DFT results

According to RPBE//r2SCAN+rVV10, the reaction C(CH3)3* → H* + CH2C(CH3)2(g) (β-hydride elimination; the group's β H atom goes to a surface Ge atom that is two bonds from its site) at the two atoms of one dimer (Ge-C(CH3)3 and Ge-H) on Si(001) 2×1 surface with the first layer replaced by Ge, without co-adsorbates (2.36 nm² simulation cell) (remark: not checked against measurements; a spin crossing wasn't calculated; a state with two lone dangling bonds may have a lower, spin-polarized form) has an activation barrier of 1.87 eV, a reverse barrier (from the adsorbed products) of 0.98 eV and an overall barrier (largest rise from any state to a later one, desorption included) of 1.87 eV. At the ωB97X-D3(BJ) level, gaseous MoO2I2⁺ (doublet, cation of: diiododioxomolybdenum) shows a Mo-O distance (center to ligand) of 1.644 Å, a Mo-I distance (center to ligand) of 2.609 Å, a I-Mo-I angle of 80 degrees, a smallest I-Mo-O angle of 116 degrees, a largest I-Mo-O angle of 117 degrees and a O-Mo-O angle of 109 degrees.